HSE06 run on CuAuPt4 (P4/mmm) finished: density of states within about 0.2 eV of the Fermi energy = 0.791 states/eV per atom